Y$_3$Co$_7$Ni$_2$ [R$\bar{3}$m, rhombohedral] by r²SCAN -> local magnetic moment on Ni 0.47 Bohr magnetons
Ag$_2$Ni$_2$F$_7$ [Fd$\bar{3}$m, cubic] by r2SCAN+U -> local magnetic moment on Ag 0.31 Bohr magnetons